formula	symmetry	case	theory	remark	electronic DOS in a window of about ±0.4 eV centered on the Fermi energy [states/eV per atom]
Ir3Ag2Cu	P3m1, trigonal	-	DFT-PBEsol	-	0.889
Ta2Mo2S5Se3	Pm, monoclinic	(001) in-plane biaxial strain of +1%, no out-of-plane cell relaxation	PBE+D3(BJ)	doubtful	0.453